crystal & symmetry & case & functional & theoretical smallest direct gap [eV] & experiment \\
\hline
GaSc$_3$Se$_3$Te$_3$ & Pm, No. 6 & - & HSE06 & 1.302 & - \\
chalcopyrite copper gallium diselenide & - & at 2 GPa & r²SCAN0 & 2.374 & CuGaSe2 (I-42d) at ambient pressure: band gap = 1.6 eV \\
Be3HgZn2Te6 & P3m1 & - & DD-r²SCANH & 1.954 & - \\
ordered CdI$_{1.5}$Cl$_{1.5}$ & C2, No. 5 & +2% biaxial strain in the (001) plane & sX-LDA & 3.154 & - \\